According to ωB97M-V/SMD//B3LYP-D4 with 12 explicit outer waters, the aqueous equilibrium [GaCl5]²⁻ + Cl⁻ ⇌ [GaCl6]³⁻ (remark: this method missed its lab check; the method's mean absolute error on like measurements is 1.8 log units; a species often fell apart among outer waters) has a log10 of the binding constant at 25 °C of -9.3 and a standard Gibbs energy of reaction at 25 °C of 53.3 kJ/mol.

According to LC-ωPBE-D3(BJ)/SMD//B3LYP-D4 with no outer waters, the anation of aqueous [AuCl(H2O)3]²⁺ by Cl⁻ yielding [AuCl2(H2O)2]⁺ + H2O (remark: the same calculation in ωB97M-V/SMD missed its lab check; the method's mean absolute error on like measurements is 8.8 log units) has a log10 of the binding constant at 25 °C of 25.5.

At the ωB97M-V/SMD//B3LYP-D4 with no outer waters level, the binding of C6H5O7³⁻ to [Pb(H2O)6]²⁺ in water to give [Pb(C6H5O7)(H2O)2]⁻ and 4 H2O (ligand, in any protonation state: citrate) (remark: this method missed its lab check; the method's mean absolute error on like measurements is 8.1 log units) shows a log10 of the binding constant at 25 °C of 20.3 and a standard Gibbs energy of reaction at 25 °C of -115.8 kJ/mol.

According to PBE0-D3(BJ)/SMD//B3LYP-D4 with no outer waters, C2H4N4 binding to [In(H2O)6]³⁺ in water (giving [In(C2H4N4)(H2O)5]³⁺ + H2O) (ligand, in any protonation state: 3-amino-1,2,4-triazole) (remark: the same calculation in ωB97M-V/SMD missed its lab check; the method's mean absolute error on like measurements is 8.8 log units) has a log10 of the binding constant at 25 °C of 5.4.

According to PBE0-D3(BJ)/SMD//B3LYP-D4 with no outer waters, the aqueous equilibrium [FeCl(H2O)5]²⁺ + Cl⁻ ⇌ [FeCl2(H2O)4]⁺ + H2O (remark: the same calculation in ωB97M-V/SMD missed its lab check; the method's mean absolute error on like measurements is 8.8 log units) has a log10 of the binding constant at 25 °C of 12.3.

At the r2SCAN-D4/SMD//B3LYP-D4 with 12 explicit outer waters level, the aqueous equilibrium [Ce(H2O)9]⁴⁺ + C2H3O2⁻ ⇌ [Ce(C2H4O2)(OH)(H2O)7]³⁺ + H2O (ligand, in any protonation state: acetate) (remark: the same calculation in ωB97M-V/SMD missed its lab check; the method's mean absolute error on like measurements is 1.9 log units) shows a log10 of the binding constant at 25 °C of 5.6.

At the r2SCAN-D4/SMD//B3LYP-D4 with no outer waters level, the aqueous equilibrium [Cu(NH2OH)(H2O)3]⁺ + NH2OH ⇌ [Cu(NH2OH)2(H2O)]⁺ + 2 H2O (ligand, in any protonation state: hydroxylamine) (remark: the same calculation in ωB97M-V/SMD missed its lab check; the method's mean absolute error on like measurements is 8.8 log units) shows a log10 of the binding constant at 25 °C of 5.5.

According to ωB97M-V/C-PCM//B3LYP-D4 with no outer waters, the aqueous complexation reaction [GaF2(H2O)4]⁺ + F⁻ = [GaF3(H2O)3]⁰ + H2O (remark: the same calculation in ωB97M-V/SMD missed its lab check) has a log10 of the binding constant at 25 °C of 19.3.

According to r2SCAN-D4/SMD//B3LYP-D4 with 12 explicit outer waters, [Ru(NH3)3(H2O)3]²⁺(aq) + NH3(aq) ⇌ [Ru(NH3)4(H2O)2]²⁺(aq) + H2O (remark: the same calculation in ωB97M-V/SMD missed its lab check; the method's mean absolute error on like measurements is 1.9 log units) has a log10 of the binding constant at 25 °C of 5.5.

At the ωB97M-V/C-PCM//B3LYP-D4 with no outer waters level, the aqueous equilibrium [Co(H2O)6]³⁺ + H2PO4⁻ ⇌ [Co(H2PO4)(H2O)5]²⁺ + H2O (ligand, in any protonation state: phosphate) (remark: the same calculation in ωB97M-V/SMD missed its lab check) shows a log10 of the binding constant at 25 °C of 22.3.

At the ωB97M-V/C-PCM//B3LYP-D4 with no outer waters level, the complex-formation equilibrium Fe(C3H2O4)(H2O)4⁺ + C3H2O4²⁻ = Fe(C3H2O4)2(H2O)2⁻ + 2 H2O in aqueous medium (ligand, in any protonation state: malonate) (remark: the same calculation in ωB97M-V/SMD missed its lab check) shows a log10 of the binding constant at 25 °C of 27.8.

According to r2SCAN-D4/SMD//B3LYP-D4 with 12 explicit outer waters, the aqueous equilibrium [Sc(H2O)7]³⁺ + NH3 ⇌ [Sc(NH3)(H2O)7]³⁺ (remark: the same calculation in ωB97M-V/SMD missed its lab check; the method's mean absolute error on like measurements is 1.9 log units) has a log10 of the binding constant at 25 °C of 1.4.